[r2SCAN+SOC] PdAu2Sn4 (R-3m, No. 166), uniaxially strained by +1% along [0001]: volume = 22.9 Å³/atom